{"compound": "MoNb", "space_group": "Fd-3m", "method": "LAK", "remark": "doubtful", "electronic DOS in a window of about ±0.2 eV centered on the Fermi energy [states/eV per atom]": 0.752, "average Fermi velocity [10⁵ m/s]": 6.411}
{"compound": "PdFe8", "space_group": "I4/mmm", "method": "r²SCAN", "electronic DOS in a window of about ±0.2 eV centered on the Fermi energy [states/eV per atom]": 0.516, "spin polarization ratio near the Fermi energy [%]": -54.37, "largest local magnetic moment (spin contribution) [μB]": 2.941}
{"compound": "L12 TiCo3", "space_group": "Pm-3m", "system": "+0.75% isotropic strain within the (001) plane", "method": "rSCAN", "remark": "doubtful", "electronic DOS in a window of about ±0.2 eV centered on the Fermi energy [states/eV per atom]": 0.840, "average Fermi velocity [10⁵ m/s]": 2.812, "spin polarization ratio near the Fermi energy [%]": -91.68, "largest local magnetic moment (spin contribution) [μB]": 1.343}
{"compound": "MgAg2SbS4", "space_group": "I-42m", "method": "vdW-DF3-opt1", "electronic DOS in a window of about ±0.2 eV centered on the Fermi energy [states/eV per atom]": 0.382}
{"compound": "Ru3LiSi2", "space_group": "P4/mmm", "system": "on the lattice of Ru3ZnSi2", "method": "SCAN", "electronic DOS in a window of about ±0.2 eV centered on the Fermi energy [states/eV per atom]": 0.675}
{"compound": "Y3PdAl3Si2", "space_group": "P-62m", "method": "optB88-vdW", "electronic DOS in a window of about ±0.2 eV centered on the Fermi energy [states/eV per atom]": 0.426}
{"compound": "Mn2VAl3", "space_group": "P4/mmm", "method": "PBEsol", "electronic DOS in a window of about ±0.2 eV centered on the Fermi energy [states/eV per atom]": 0.595, "spin polarization ratio near the Fermi energy [%]": -21.70, "Hill-averaged shear modulus G_H [GPa]": 81.86, "modulus of elasticity (Hill average) [GPa]": 206.7, "elastic stiffness c11 [GPa]": 308.0, "elastic stiffness c12 [GPa]": 36.22}
{"compound": "MoVIr2", "space_group": "P4/mmm", "system": "on the lattice of NbVIr2", "method": "TM", "electronic DOS in a window of about ±0.2 eV centered on the Fermi energy [states/eV per atom]": 0.898, "average Fermi velocity [10⁵ m/s]": 4.156}
{"compound": "B2 RhAl", "system": "-1% isotropic strain within the (110) plane", "method": "r2SCAN-L", "electronic DOS in a window of about ±0.2 eV centered on the Fermi energy [states/eV per atom]": 0.298, "average Fermi velocity [10⁵ m/s]": 5.350, "ΔE vs. the undeformed cell [meV per atom]": 3.337, "avg. in-plane stress (+ = tension) [GPa]": -3.962}
{"compound": "WMoGa", "space_group": "I4mm", "method": "PBEsol", "electronic DOS in a window of about ±0.2 eV centered on the Fermi energy [states/eV per atom]": 0.819, "average Fermi velocity [10⁵ m/s]": 3.424, "Hill-averaged shear modulus G_H [GPa]": 98.07, "modulus of elasticity (Hill average) [GPa]": 257.2, "elastic stiffness c11 [GPa]": 346.4, "elastic stiffness c12 [GPa]": 180.0}
{"compound": "NbCd3", "space_group": "Pm-3m", "method": "AM05", "electronic DOS in a window of about ±0.2 eV centered on the Fermi energy [states/eV per atom]": 0.442, "average Fermi velocity [10⁵ m/s]": 4.613}
{"compound": "Hf2Zr2C", "space_group": "P-3m1", "method": "r²SCAN", "electronic DOS in a window of about ±0.2 eV centered on the Fermi energy [states/eV per atom]": 0.628, "unscreened plasma energy averaged over polarisation directions [eV]": 3.196, "bare in-plane plasma frequency ω_p,ab [eV]": 3.614, "ħω_p,c [eV]": 2.126, "ρ_0λ averaged over transport directions [10⁻¹⁶ Ω m²]": 18.25, "in-plane ρ_0 × λ (⊥ c) [10⁻¹⁶ Ω m²]": 15.14}